TaMnCoAl (F-43m), electrons by r2SCAN with spin–orbit coupling (remark: The undoped crystal's own electrons and holes change the coefficient by 10 μV/K or more up to 10¹⁹ per cm³ at 600 K and up to 10²⁰ at 900 K, and the second set's often at heavier doping and lower temperature too. Those values, of which some even have their sign reversed, hang on the gap, and on giving electrons and holes the same relaxation time. HSE06 gives these bands a gap of 1.33 eV) => Seebeck coefficient at 900 K and a carrier concentration of 1e+18 cm⁻³ 23 uV/K, Seebeck coefficient at 900 K and a carrier concentration of 1e+19 cm⁻³ -8 uV/K, Seebeck coefficient at 900 K and a carrier concentration of 1e+20 cm⁻³ -252 uV/K, Seebeck coefficient at 900 K and a carrier concentration of 1e+21 cm⁻³ -285 uV/K